DFT results

Interstitial Cu in α-quartz SiO2 in P3221 (charge 0, spin 1/2, about C2 symmetry, nucleus: O with 2 Si at 1.61 to 1.62 Å, 3.35 Å from the atom with the most spin, mean of 2 alike) was studied in HSE06 (remark: this charge is never the stable one), where its ¹⁷O isotropic hyperfine coupling constant equals -6.84 MHz, its anisotropic part b of the ¹⁷O hyperfine interaction (A∥ = a_iso + 2b) equals -0.74 MHz, its quadrupolar coupling constant χ of oxygen-17 equals -5.48 MHz, its η_Q equals 0.12, its spin density integrated over the atom's Voronoi cell equals 0.011 electrons and its spin-up minus spin-down s occupation in the atom's PAW sphere equals 0.001 electrons. Within ωB97M-V//ωB97X-D3(BJ), the formation of the TiF3(PH3)⁺/F⁻ ion pair in electron collisions with free TiF4(PH3) molecules (remark: not checked against measurements) is found to have a thermodynamic threshold (T = 0 K) of 9.47 eV. Within r2SCAN+rVV10, Sn_S substitutional impurity in free-standing monolayer SnS with a puckered honeycomb lattice (remark: such values missed their lab check) is found to have a (+/0) defect level above the top of the valence band of 0.41 eV, a (+/0) defect level below the bottom of the conduction band of 1.46 eV, a charge-state transition energy E(+1/0) on the absolute vacuum scale of -4.54 eV, a (0/-) defect level above the top of the valence band of 1.19 eV, a (0/-) defect level below the bottom of the conduction band of 0.68 eV and a charge-state transition energy E(0/-1) on the absolute vacuum scale of -3.76 eV. Within a collision-limit estimate on ωB97M-V//PBE0-D3(BJ), the gas-phase reaction GaEt3(NCMe) → GaEt3 + MeCN (NCMe: acetonitrile) (remark: not checked against measurements) is found to have a log10 k_∞ (s⁻¹), upper bound, 200 °C of 12.1 and a log10 k_∞ (s⁻¹), upper bound, 300 °C of 13.0. Within r²SCAN, (Ca, V)-codoped w-AlN with Ca on 4.17% and V on 2.08% of cation sites (no applied stress, one quasirandom Al45Ca2VN48 supercell, single-domain homogeneous reversal by way of the h-BN-type structure) (remark: the same calculation in r2SCAN+rVV10 missed its lab check; real films switch at far lower fields) is found to have a homogeneous-switching coercive field from the path's steepest slope, forward of 29.6 MV/cm and a backward-switching intrinsic E_c, from the steepest gradient of the energy–polarization path of 29.6 MV/cm. Within PW6B95-D3(BJ)//ωB97X-D3(BJ), the homogeneous gas-phase protolytic reaction between Al(CH3)3 and HCl producing Al(CH3)2Cl and CH4 (remark: the same calculation in ωB97M-V missed its lab check on activation energies) is found to have an activation enthalpy at 298 K relative to the separated reactants on the singlet surface of -7.5 kJ/mol. the gas-phase reaction TiCp2Cl2 + H2O → TiCp2Cl(OH) + HCl was studied in transition-state theory on ωB97M-V//PBE0-D3(BJ) (remark: not checked against measurements; the barrier from the reactants' complex may be much higher), where its log10 of the rate per molecule in s⁻¹ at a co-reactant partial pressure of 100 Pa and 200 °C equals -8.3, its log10 of the rate per molecule in s⁻¹ at a co-reactant partial pressure of 100 Pa and 300 °C equals -6.5 and its log10 of the rate per molecule in s⁻¹ at a co-reactant partial pressure of 100 Pa and 400 °C equals -5.3. Within transition-state theory on rev-vdW-DF2//r2SCAN+rVV10, the reaction [C2H5O]* + Ru(EtCp)2 → EtCp* + [C2H5O]Ru(EtCp) (Ru(EtCp)2 = bis(ethylcyclopentadienyl)ruthenium) at a full inhibitor layer of ethanol (bound by EtOH + OH* → C2H5O* + H2O; 4.7 per nm²) on amorphous Ta2O5 with 4.7 OH per nm² (1.27 nm² cell, gas at 10 Pa) (remark: not checked against measurements; from a constrained structure, not a true saddle; one patch of a glass that a learned potential made; the products lie above the transition state; the slab has a lower form; with estimated vibrations) is found to have an activation energy of the reaction from the adsorbed state, from the local Arrhenius slope at 250 °C of 2.90 eV, a common logarithm of the forward reaction rate coefficient (per second, from the adsorbed state) at 250 °C of -15.9 and a log10 of the reactive sticking coefficient at 250 °C of -29.9. an isolated Ru adatom on Ta(110) with 25% Cu in the top layer was studied in r2SCAN+rVV10 (remark: this method missed its lab check on metal adatoms; the added element's arrangement is assumed), where its adsorption energy relative to the free atom (negative = bound) equals -6.551 eV. Within TASK on r2SCAN geometries, monoclinic Ga2O3 (β phase, C2/m) with a substitutional Sc density of 6.3×10²⁰/cm³ (1.67% of the Ga lattice sites) (periodic neutral impurity centers, 6 O in the first coordination shell, pristine r2SCAN lattice vectors, non-SOC calculation) (remark: not checked against measurements) is found to have a number of free carriers per dopant atom in the host bands of 0.00. RuCp2 adsorbed on Ru/Si-terminated CsCl-type RuSi(110) was studied in r2SCAN+rVV10//rev-vdW-DF2 (remark: the same calculation in rev-vdW-DF2 missed its lab check on binding energies), where its adsorption Gibbs free energy ΔG_ads(T, p) at T = 200 °C and p = 10 Pa, harmonic approximation equals 0.48 eV, its adsorption Gibbs free energy ΔG_ads(T, p) at T = 300 °C and p = 10 Pa, harmonic approximation equals 0.73 eV and its adsorption Gibbs free energy ΔG_ads(T, p) at T = 400 °C and p = 10 Pa, harmonic approximation equals 0.96 eV. BMe3 adsorbed on hydroxylated α-Al2O3(0001), with 15.3 bridging OH per nm² (molecular adsorbate, areal density 0.73 nm⁻²) was studied in r2SCAN+rVV10, where its minimum B-O distance between adsorbate B and surface O equals 1.70 Å, its largest adsorption-induced change in B-C bond length equals 0.057 Å and its largest adsorption-induced change in C-H bond length equals 0.011 Å. Within LAK on r2SCAN geometries, an O atom (bonded to 1 In and 2 Zn; 2.15 Å from the defect) at an O vacancy (charge +2; the missing O was bonded to 2 In and 2 Zn; nearest metals In at 2.0 Å, Zn at 2.4 Å, In at 2.5 Å, Zn at 3.2 Å and Zn at 3.3 Å) in amorphous multicomponent oxide with In, Ga and Zn cations in a mole ratio of 1:1:2 (remark: such values missed their lab check; a learned potential made the glass; includes a lasting rearrangement of the glass) is found to have a ¹⁷O quadrupole coupling constant (C_Q) of -3.19 MHz. Within r²SCAN, an extra K atom in amorphous Al2O3 (charge +1, mean over cells) (remark: a learned potential made the glass) is found to have a Bader net charge q_B of K at the initial site of the migration path of 0.83 e, a net magnetic moment (spin) before the hop of 0 μ_B, a closest-atom distance from K at the starting site for migration of 2.54 Å and a glass strain energy at the initial minimum of the migration path of 0.67 eV. Within r²SCAN, an O atom (bonded to 2 In and 1 Ga; 2.64 Å from the defect) at interstitial H (charge -1; as H on metal; nearest metals Zn at 1.7 Å, In at 1.9 Å, Zn at 2.9 Å, In at 2.9 Å and In at 3.4 Å) in low-density amorphous InGaZnO4 (5.53 g/cm³) (remark: such values missed their lab check; a learned potential made the glass; usually not the lowest form at this charge) is found to have a ¹⁷O quadrupole coupling constant (C_Q) of 5.60 MHz and an asymmetry parameter η of the electric field gradient tensor of 0.12. InAs (F-43m) with Ge on 6.25% of the As sites (1.1×10²¹ cm⁻³) (periodic array of neutral dopants, at the undoped r2SCAN+rVV10 lattice, no spin-orbit coupling) was studied in HSE06 on r2SCAN geometries (remark: this method missed its lab check), where its calculated doped-minus-undoped band gap difference using the host-like band edges equals -0.063 eV. Within PBE0-D3(BJ), the gas-phase reaction PbCl4 → PbCl3 + Cl is found to have a d(Pb-Cl) to the leaving ligand in the reactant of 2.374 Å, a total bond order to the leaving ligand (Wiberg-Mayer analysis) of 0.82, a relaxed force constant of the bond that breaks of 214 N/m, a net Bader charge on the leaving group in the reactant of -0.43 e and a non-ZPE-corrected dissociation energy to fragments in their unrelaxed geometries of 255 kJ/mol. the Li⁺ + OAc + 2e⁻ product channel in the electron ionization of gas-phase Li(OAc) was studied in CCSD(T)//ωB97X-D3(BJ) (remark: not checked against measurements), where its thermodynamic threshold (T = 0 K) equals 10.65 eV. An O atom (of a hydroxyl; neighbours Zn at 1.96 Å (which has 4 O), Zn at 2.03 Å (5 O), Zn at 2.07 Å (5 O); H at 1.017 Å; 1.02 Å from the defect) at interstitial H (charge +1; as a hydroxyl; nearest metals Zn at 2.2 Å, Zn at 2.4 Å, Zn at 2.5 Å, In at 2.6 Å and In at 2.7 Å) in amorphous In-Zn-O with In:Zn = 1:1 (broadened by 1 eV, energy scale aligned to the experimental peak of ZnO) was studied in r2SCAN with half a core hole (remark: not checked against measurements; a learned potential made the glass; includes a lasting rearrangement of the glass), where its O K-edge absorption cross section at the 1st of 3 peaks equals 0.66 Mb, its oxygen K-edge photoabsorption cross section at peak 2 of 3 equals 1.28 Mb and its absolute height of the 3rd of 3 oxygen K-edge absorption peaks equals 1.31 Mb. Within r²SCAN, t-phase Hf0.5Zr0.5O2 (space group P42/nmc) with 6.25 cation% Y and 6.25 cation% Ta (fully relaxed, single Hf14Zr14Y2Ta2O64 SQS) (remark: not checked against measurements) is found to have a shortest edge length of the pseudo-cubic unit cell of 5.088 Å, a second-longest pseudocubic lattice parameter of 5.093 Å and a longest pseudocubic lattice parameter of 5.228 Å. the reaction CH2C(C)CH2* + O* → CH2C(C)CH* + OH* on Ru(10-11) was studied in harmonic transition-state theory on r2SCAN+rVV10//rev-vdW-DF2 (remark: the same calculation in rev-vdW-DF2 missed its lab check on barriers), where its base-10 logarithm of the per-site forward rate constant in s⁻¹ at 200 °C and unit coverages equals -2.7, its base-10 logarithm of the per-site forward rate constant in s⁻¹ at 300 °C and unit coverages equals 0.1, its base-10 logarithm of the per-site forward rate constant in s⁻¹ at 400 °C and unit coverages equals 2.1 and its base-10 logarithm of the per-site reverse rate constant in s⁻¹ at 300 °C and unit coverages equals 3.1. Within r2SCAN-D4/SMD//B3LYP-D4 with no outer waters, the aqueous conversion of [BiF3(H2O)2] (distorted square pyramidal, singlet) to [BiF3] (trigonal pyramidal, singlet) (balanced by liquid water) (remark: not checked against measurements) is found to have a standard Gibbs free energy change at 25 °C of 5.0 kJ/mol. Within rev-vdW-DF2//r2SCAN+rVV10, RuO4 on the clean bixbyite In2O3(111) surface (molecular adsorbate, areal density 0.56 nm⁻²) (remark: not checked against measurements; the gap nearly closes, so it's sensitive to the cell and method) is found to have an adsorption energy, negative when adsorption is favourable of -0.82 eV. The band of the Si-H stretch of SiH bonded to three C (the lower in wavenumber of 2 such; 2 modes per cell) at the reacting site after the step Si-H* + HfCl4 → Si-HfCl3* + HCl on 4H-SiC(0001), with one H on each top Si atom (1.0 nm² cell) was studied in rev-vdW-DF2 (remark: the product may have lower forms), where its mean length of the bonds involved in the stretch equals 1.534 Å.